{"compound": "NTi8", "space_group": "#136", "method": "GGA-PBEsol", "mean atomic volume [Å^3/atom]": 15.3}